Q: What does r²SCAN give for Li4GaSbO6 (C2)?
A: The zz component of the Ga electric-field-gradient tensor in its principal axis system is 1.21 ×10²¹ V/m², the η_Q(Ga) is 0.02, the Ga quadrupolar coupling constant C_Q (absolute value) is 5.02 MHz, the max. NQR freq. (Ga) is 2.51 MHz, the zz component of the Sb electric-field-gradient tensor in its principal axis system is 2.28 ×10²¹ V/m² and the η_Q(Sb) is 0.96.

Task: estimate the r²SCAN result for La5ScIn6 (#71).
Answer: mean atomic volume 29.4 A^3/atom

Q: What does r²SCAN give for Mg3PtGa (#14)?
A: The platinum 5d density of states at the Fermi energy per eV per platinum atom is 0.13, the gallium 4s density of states at the Fermi energy per eV per gallium atom is 0.060 and the gallium 4p density of states at the Fermi energy per eV per gallium atom is 0.61.

Q: What does r²SCAN give for In9GaSn2 (#47)?
A: The ΔH_f is 0.06 eV atom⁻¹.

Q: What does r²SCAN give for Ca4IrPd (C2/c)?
A: The minimum calcium–iridium bond distance d_min is 2.88 Å and the minimum calcium–palladium bond distance d_min is 2.96 Å.

Q: What does r²SCAN give for Y6SiSe3S2 (C2/m)?
A: The minimum yttrium–silicon bond distance d_min is 2.76 Å, the minimum yttrium–sulfur bond distance d_min is 2.79 Å and the minimum yttrium–selenium bond distance d_min is 2.92 Å.

Task: estimate the r²SCAN result for Sc2TeSe (#194).
Answer: DOS at the Fermi level 0.37 per eV per atom

Task: estimate the r²SCAN result for PdPtAu2 (R3m).
Answer: mean Bader atomic volume of palladium 15.2 Å3, mean Bader atomic volume of platinum 16.8 Å3 and mean Bader atomic volume of gold 16.5 Å3

Task: estimate the r²SCAN result for Sr3Pt2Sn4 (C2/m).
Answer: calculated electronic band gap E_g with SOC included 0.00 eV

Q: What does r2SCAN+SOC give for Mg2CdS3 (#43)?
A: The hole-band spin splitting is 0.00 meV and the conduction-band spin splitting is 0.00 meV.

Task: estimate the r²SCAN result for Ti4C3 (#12).
Answer: stiffness coefficient c44 141 GPa, stiffness coefficient c55 135 GPa, stiffness coefficient c66 124 GPa, stiffness coefficient c15 -4.1 GPa, stiffness coefficient c25 1.6 GPa and stiffness coefficient c35 -11.7 GPa

Task: estimate the r²SCAN result for ZnB2S4O16 (#14).
Answer: K/G 1.82, compressional wave velocity 5.69 km s⁻¹, transverse elastic wave velocity v_t 3.20 km s⁻¹, average speed of sound 3.56 km s⁻¹, Θ_D 467 K and minimum lattice thermal conductivity κ_min 1.3 W/m·K

Q: What does r²SCAN give for Cm2Tl3Pb3 (#47)?
A: The curium 6d projected DOS at the Fermi energy per eV per curium atom is 0.50, the curium 5f projected DOS at the Fermi energy per eV per curium atom is 0.18, the thallium 6s density of states at the Fermi energy per eV per thallium atom is 0.12, the thallium 6p density of states at the Fermi energy per eV per thallium atom is 0.32, the lead 6s density of states at the Fermi energy per eV per lead atom is 0.057 and the lead 6p density of states at the Fermi energy per eV per lead atom is 0.40.

Q: What does HSE06 give for CrTi5N6 (#12)?
A: The calculated bandgap energy is 0.00 eV.

Q: What does r²SCAN give for FeCo6Pt (#12)?
A: The iron 3d density of states at the Fermi energy per eV per iron atom is 0.60, the cobalt 3d density of states at the Fermi energy per eV per cobalt atom is 0.78 and the platinum 5d density of states at the Fermi energy per eV per platinum atom is 0.39.

Task: estimate the r²SCAN result for Pd2Au3In2 (C2/m).
Answer: stiffness coefficient c11 183 GPa, stiffness coefficient c12 129 GPa, stiffness coefficient c13 112 GPa, stiffness coefficient c22 162 GPa, stiffness coefficient c23 114 GPa and stiffness coefficient c33 159 GPa

Q: What does r2SCAN+rVV10 give for C11H13N5O4S (#2)?
A: The m*_DOS (electrons) is 9.2 m_0, the effective density of states at the conduction band edge at 300 K is 7e+20 cm⁻³, the spacing of the two lowest CBs is 0.02 eV, the hole effective mass m_h* is 10 m_0, the valence band DOS mass is 7.7 m_0 and the effective density of states in the valence band at 300 K is 5.4e+20 cm⁻³.

Task: estimate the r²SCAN result for Pd4Pt4In (#139).
Answer: mean atomic volume 15.5 A^3/atom

Q: What does r2SCAN+U+rVV10 shifted to the HSE06 gap give for K2Ag2NiCl6 (#12)?
A: The photon energy hν at the 1 per micron onset of direct absorption is 3.86 eV, the calculated onset–gap separation (E_onset − E_gap) is 0.13 eV, the photon energy hν at the 10 per micron onset of direct absorption is 5.76 eV, the α_direct at λ = 589 nm is 0.00 per μm and the theoretical maximum power conversion efficiency of a 0.5 μm thick solar cell from direct absorption is 0.2 %.

Q: What does r²SCAN give for barium monogermanide (#63)?
A: The ω_p is 1.83 eV, the Fermi-surface rms average of v_F is 4.26 ×10⁵ m/s, the interconnect figure of merit ρλ is 73.6 ×10⁻¹⁶ Ω m², the lowest plasma frequency ω_p is 0.81 eV, the maximum Drude plasma frequency is 2.53 eV and the resistivity scaling figure of merit ρλ for the best axis is 43.3 ×10⁻¹⁶ Ω m².

Q: What does r²SCAN give for TaMnRu2 (P4/mmm)?
A: The average Bader charge of Ta is 1.32 e, the average Bader charge of Mn is 0.68 e and the average Bader charge of Ru is -1.00 e.

Task: estimate the r²SCAN result for Sc4Pb2N (#139).
Answer: absorptive part of the interband relative permittivity at 3 eV 12 and absorptive part of the interband relative permittivity at 5 eV 11

Task: estimate the r²SCAN result for Fe4Co2GeSi (P-4m2).
Answer: d ln μ/d ln V of the magnetic moment μ 1.46 and inverse volume compressibility 189 GPa

Task: estimate the r2SCAN+U result for BiVO3 (#14).
Answer: average Bader charge of Bi 1.95 e, average Bader charge of V 1.94 e and average Bader charge of O -1.30 e